Calculations on trigonal Zr2Ta [P3m1, #156] with GGA-PBEsol yield a density of 9.894 g/cm³, a mean distance to the nearest neighbour of 2.892 Å, a lattice constant a of 4.825 Å, a lattice constant c of 12.10 Å and a mean distance from the Zr site to its first shell of neighbours of 3.156 Å.
Calculations on monoclinic Na2H2OTe [Pm, #6] with DFT-LDA yield a mean electron mass of 0.30 m_e.